1. SiO2 [P6222], +3% biaxial strain in the (0001) plane, other dimensions held: PET-OMat-S (machine-learned potential) total energy per atom referenced to zero strain 21.67 meV per atom, average in-plane stress (σxx + σyy)/2 (tensile > 0) 7.954 GPa
2. fluorite-type cobalt disilicide, (001)-plane biaxial strain: +1%, cell clamped out of plane: GFN1-xTB (tight binding) total energy per atom referenced to zero strain 3.044 meV per atom, average in-plane stress (σxx + σyy)/2 (tensile > 0) 3.422 GPa
3. orthorhombic AuTe2I [Pmma, #51], (001) in-plane biaxial strain of +1.2%: DFT-PBEsol total energy per atom referenced to zero strain 1.699 meV per atom, average in-plane stress (σxx + σyy)/2 (tensile > 0) 0.756 GPa
4. tetragonal MgB2H8 [P42nm, #102], (100) in-plane biaxial strain of -0.5%: MACE-MPA-0 (machine-learned potential) total energy per atom referenced to zero strain 0.069 meV per atom, average in-plane stress (σxx + σyy)/2 (tensile > 0) -0.253 GPa
5. orthorhombic Ga2AlAs3 [Imm2, #44], (001) in-plane biaxial strain of +3%: GFN1-xTB (tight binding) total energy per atom referenced to zero strain 9.477 meV per atom, average in-plane stress (σxx + σyy)/2 (tensile > 0) 2.081 GPa
6. tetragonal IrCoAl2 [P4/mmm, #123], +2% uniaxial deformation along [110]: MACE-MPA-0 (machine-learned potential) total energy per atom referenced to zero strain 4.670 meV per atom, uniaxial stress (tension positive) 5.845 GPa
7. orthorhombic Ba2SI2 [Ibam, #72], +3% uniaxial deformation along [010]: DFT-PBE total energy per atom referenced to zero strain 3.009 meV per atom, uniaxial stress (tension positive) 0.683 GPa
8. ZnSe (zinc(II) selenide), (001)-plane biaxial strain: +1%, cell clamped out of plane: DFT-PBE total energy per atom referenced to zero strain 1.358 meV per atom
9. kochkarite (PbBi4Te7), +2.4% axial strain along [11-20] at fixed cross-section: GFN1-xTB (tight binding) total energy per atom referenced to zero strain 5.081 meV per atom, uniaxial stress (tension positive) 2.035 GPa
10. Hg5S3Se2 [R3m], -1% biaxial strain in the (0001) plane: MACE-MPA-0+D3(BJ) (machine-learned potential) total energy per atom referenced to zero strain 1.291 meV per atom, average in-plane stress (σxx + σyy)/2 (tensile > 0) -0.755 GPa
11. AlBN2 [P-4m2], +3.6% shear strain between [100] and [001]: PET-MAD-S 1.6+D3(BJ) (machine-learned potential) total energy per atom referenced to zero strain 7.247 meV per atom, tangential stress 8.034 GPa
12. cubic Cs4SnS4 [P-43m, #215], +1.5% uniaxial deformation along [110]: PET-MAD-S 1.6 (machine-learned potential) total energy per atom referenced to zero strain 0.486 meV per atom, uniaxial stress (tension positive) 0.289 GPa
13. Sc2In2AlN5 [R3m], +2.4% biaxial strain in the (0001) plane, other dimensions held: DFT-PBE total energy per atom referenced to zero strain 18.58 meV per atom, average in-plane stress (σxx + σyy)/2 (tensile > 0) 10.12 GPa
14. trigonal CaCdZnSb2 [P3m1, #156], (0001) in-plane biaxial strain of -1%: DFT-PBEsol total energy per atom referenced to zero strain 1.892 meV per atom, average in-plane stress (σxx + σyy)/2 (tensile > 0) -1.027 GPa, density of states within about 0.2 eV of the Fermi energy 0.034 states/eV per atom
15. tetragonal CuS (copper monosulfide) [P42/mmc, #131], +1% uniaxial deformation along [110]: MACE-MPA-0 (machine-learned potential) total energy per atom referenced to zero strain 0.115 meV per atom, uniaxial stress (tension positive) 0.205 GPa
16. orthorhombic Ca2RuO4 (dicalcium ruthenate) [Cmce, #64], (001) in-plane biaxial strain of -1%: DFT-PBEsol (remark: doubtful) total energy per atom referenced to zero strain 1.923 meV per atom, average in-plane stress (σxx + σyy)/2 (tensile > 0) -2.276 GPa
17. L12 NiAu3 [Pm-3m, #221], -1.5% uniaxial deformation along [110]: MACE-MPA-0 (machine-learned potential) total energy per atom referenced to zero strain 1.295 meV per atom, uniaxial stress (tension positive) -1.772 GPa
18. monoclinic ordered PtPdGe0.5Si1.5 [Pm, #6], shear strain of +4.5% between the [100] and [010] directions: MACE-MPA-0 (machine-learned potential) total energy per atom referenced to zero strain 5.917 meV per atom, tangential stress 2.721 GPa
19. orthorhombic HfSiO4 (hafnium orthosilicate) [Cmmm, #65], +1.5% uniaxial deformation along [001]: revPBE total energy per atom referenced to zero strain 2.388 meV per atom, uniaxial stress (tension positive) 4.808 GPa
20. rhombohedral ordered Cd0.2Zn0.8Se [R3m, #160], (0001) in-plane biaxial strain of -1%: MACE-MPA-0 (machine-learned potential) total energy per atom referenced to zero strain 1.662 meV per atom, average in-plane stress (σxx + σyy)/2 (tensile > 0) -1.084 GPa
21. monoclinic ordered W0.75Mo0.25SeTe [Cm, #8], (100) in-plane biaxial strain of +0.8%: PBE+D3(BJ) total energy per atom referenced to zero strain 1.434 meV per atom, average in-plane stress (σxx + σyy)/2 (tensile > 0) 1.455 GPa
22. rutile TiO2 [P42/mnm], -0.5% biaxial strain in the (001) plane: GFN1-xTB (tight binding) total energy per atom referenced to zero strain 0.365 meV per atom, average in-plane stress (σxx + σyy)/2 (tensile > 0) -1.263 GPa
23. TiRuO3 [R3c], +2% uniaxial strain along [0001], other dimensions held: DFT-PBEsol total energy per atom referenced to zero strain 4.787 meV per atom, uniaxial stress (tension positive) 7.885 GPa
24. Si2CGe [I-42d], -1% biaxial strain in the (001) plane: PET-MAD-S 1.6+D3(BJ) (machine-learned potential) total energy per atom referenced to zero strain 2.130 meV per atom, average in-plane stress (σxx + σyy)/2 (tensile > 0) -2.351 GPa
25. rhombohedral ordered Mg0.5Zn0.5SnO3 [R3, #146], (0001) in-plane biaxial strain of +1.2%: rigid-ion Morse (force field) total energy per atom referenced to zero strain 3.445 meV per atom, average in-plane stress (σxx + σyy)/2 (tensile > 0) 4.004 GPa
26. wurtzite Si0.5Ge0.5, -4.5% axial strain along [11-20] at fixed cross-section: Tersoff (force field) total energy per atom referenced to zero strain 23.10 meV per atom, uniaxial stress (tension positive) -7.824 GPa
27. InSe, sheet, +1% biaxial strain in its plane: AM05 total energy per atom referenced to zero strain 1.388 meV per atom, avg. in-plane σ2D (tension > 0) 0.613 N/m
28. Ga4AlPAs4 [R3m], +2% biaxial strain in the (0001) plane: DFT-PBEsol total energy per atom referenced to zero strain 8.463 meV per atom, average in-plane stress (σxx + σyy)/2 (tensile > 0) 3.061 GPa
29. GeSb2Se2Te2, 2D slab, +3.6% in-plane biaxial strain: rev-vdW-DF2 total energy per atom referenced to zero strain 17.48 meV per atom, avg. in-plane σ2D (tension > 0) 3.494 N/m
30. rock-salt ScN [Fm-3m], -1% biaxial strain in the (001) plane: DFT-PBE total energy per atom referenced to zero strain 3.384 meV per atom, average in-plane stress (σxx + σyy)/2 (tensile > 0) -4.607 GPa
31. CdMgSTe [R3m], +3% biaxial strain in the (10-10) plane: DFT-PBE total energy per atom referenced to zero strain 10.36 meV per atom, average in-plane stress (σxx + σyy)/2 (tensile > 0) 1.923 GPa
32. A15 Mo3Ga [Pm-3n], +2.4% biaxial strain in the (110) plane, other dimensions held: PET-OMAD-S (machine-learned potential) total energy per atom referenced to zero strain 26.73 meV per atom, average in-plane stress (σxx + σyy)/2 (tensile > 0) 11.48 GPa